crystal; space group; system; method; remark; result
α-Al₂O₃; R-3c, no. 167; Y_Al center, charge-state-specific ground-state geometry; HSEsol; not checked against measurements; "ε(+1/0) − Ev 0.37 eV; ∂(ε(+1/0) − E_VBM)/∂P -6 meV/GPa; pressure derivative of the (+1/0) level depth below the conduction-band minimum 55 meV/GPa"
As on S's site in free-standing monolayer 1T-HfS2; -; -; r²SCAN+rVV10+SOC; such values missed their lab check; "ε(0/-1) − Ev 0.54 eV; Ec − ε(0/-1) 1.02 eV; Fermi-level position of the 0/-1 charge-state transition, with the vacuum level as zero -6.10 eV"
substitutional defect In_Mo in an unsupported 2H-MoSe₂ sheet one monolayer thick; -; -; r²SCAN+rVV10; such values missed their lab check; "ε(+1/0) − Ev -0.11 eV; Ec − ε(+1/0) 1.68 eV; Fermi-level position of the +1/0 charge-state transition, with the vacuum level as zero -5.69 eV; ε(0/-1) − Ev 1.02 eV; Ec − ε(0/-1) 0.55 eV; Fermi-level position of the 0/-1 charge-state transition, with the vacuum level as zero -4.56 eV"
GaInO₄Zn; R3m, no. 160; Crᵢ center; r²SCAN with HSE06 band edges; "a lower state may be missing; less sure for a partly filled d or f shell; a charge may not be stable; an unsure finite-size correction; the carriers may be the host's own; the host's gap may be too narrow; the guest may have taken a host atom's site"; "ε(+5/+4) − Ev 0.24 eV; Ec − ε(+5/+4) 2.79 eV"
monoclinic HfO₂; -; Ni_Hf center; DD-RSH-CAM; "less sure for a partly filled d or f shell; a charge may not be stable; this method missed its lab check"; "ε(0/-1) − Ev 1.80 eV; Ec − ε(0/-1) 4.98 eV; ε(-1/-2) − Ev 1.82 eV; Ec − ε(-1/-2) 4.96 eV"
4H-CSi; P6₃mc, no. 186; v_C-Cl_C associate, hexagonal–hexagonal C site pair, spin magnetic moment per defect of 0 μB at charge +1 and 1 μB at charge 0; HISS; this method missed its lab check; "ε(+1/0) − Ev 2.94 eV; Ec − ε(+1/0) 0.74 eV"
monoclinic O₂Zr; -; Cl_O center, Wyckoff 4e, neighbour shell 3 × Zr + 1 × O, d_avg = 2.21 Å; DD-RSH-CAM; "a lower state may be missing; a charge may not be stable; this method missed its lab check"; "ε(+1/0) − Ev 5.74 eV; Ec − ε(+1/0) 0.55 eV; ε(0/-1) − Ev 5.80 eV; Ec − ε(0/-1) 0.49 eV"
B-Nb2O5; C2/c; Gd on Nb's site; DD-RSH-CAM; 4f levels left out; "ε(0/-1) − Ev 1.52 eV; Ec − ε(0/-1) 3.45 eV; ε(-1/-2) − Ev 1.99 eV; Ec − ε(-1/-2) 2.98 eV"